1. interstitial H near the interface of amorphous Al2O3 on amorphous InGa3Zn2O8, 0.6 Å into the amorphous InGa3Zn2O8 from interface 1, bonded to 1 O at charge +1, bonded to 1 Zn at charge -1: HISS (remark: one site in one model; one charge is only metastable; its depth differs with its charge; the same calculation in HSE06 missed its lab check) ε(+1/0) − E_VBM, a-InGa3Zn2O8 6.25 eV
2. N substituting for O near the a-HfO2/a-InGa3Zn2O8 interface, in the amorphous InGa3Zn2O8, 6.4 Å away from interface 1: HSE06 (remark: one site in one model; this method missed its lab check) ε(+1/0) − E_VBM, a-InGa3Zn2O8 1.62 eV, ε(0/-1) − E_VBM, a-InGa3Zn2O8 1.75 eV